gaseous CrBr2⁺, quartet, cation of: chromium dibromide | B2GP-PLYP-D3(BJ)//ωB97X-D3(BJ) (remark: spin-contaminated) | Eel(S = 5/2) − Eel(S = 3/2): 0.51 eV
pair of neutral Mn and Tc atoms in vacuum, lowest electronic state found, the interaction energy over the bare nuclei's repulsion | scalar-relativistic r2SCAN (remark: not checked against measurements; r2SCAN's free Tc atom has a configuration that isn't the lowest in CCSD(T)) | screening function at an interatomic distance of 1.5 Å: 0.000338 | screening function at an interatomic distance of 1.6 Å: 0.000115 | screening function at an interatomic distance of 1.8 Å: -3.15e-05 | screening function at an interatomic distance of 2 Å: -0.000145
the second transition state in the aqueous cleavage of the Ge-Si bond of Ge(SiH3)(OH)2-SiH3 (a cluster model of SiGe) by HF2⁻, 3 further explicit waters, etchant at 1 mol/L, associative path; at this point: Ge-Si breaks | B3LYP-D4/C-PCM | length of the Ge–Si bond to the leaving group: 3.543 Å | magnitude of the imaginary wavenumber: 68 cm-1
Hf0.5Zr0.5O2:Mn (6.25 cat%) in the monoclinic P21/c phase with compensating V_O on 3.12% of sites, stress-free, one quasi-random Hf15Zr15Mn2O62 cell | HSE06 on r2SCAN+rVV10 geometries (remark: not checked against measurements) | calculated band-gap energy (counting any defect levels): 3.8 eV